Computed values

formula; symmetry; case; functional; remark; result
Nb4N3 (niobium nitride); I4/mmm; Ga solute, element-rich limits at μi = μi(pure element) or where a vacancy formation energy reaches zero, other compounds neglected; DFT (r2SCAN); this method missed its lab check; "equilibrium activation energy for diffusion by the Nb vacancy mechanism, relative to its most stable site (Nb-rich limit) 4.93 eV; equilibrium activation energy for diffusion by the Nb vacancy mechanism, relative to its most stable site (N-rich limit) 3.30 eV"
niobium carbide (NbC); Fm-3m; Li solute, element-rich limits at μi = μi(pure element) or where a vacancy formation energy reaches zero, other compounds neglected; DFT (r2SCAN); "this method missed its lab check; may not be converged with the cell's size; this route is in doubt"; "equilibrium activation energy for diffusion by the Nb vacancy mechanism, relative to its most stable site (Nb-rich limit) 7.60 eV; equilibrium activation energy for diffusion by the Nb vacancy mechanism, relative to its most stable site (C-rich limit) 7.54 eV"